Simulation summary

When TiSi2O6 (space group C2, monoclinic) (+3.6% [001]/[010] shear strain) is calculated with r2SCAN, the E(ε) − E(0) is 1.323 meV/atom and the shearing stress (τ) is 0.841 GPa.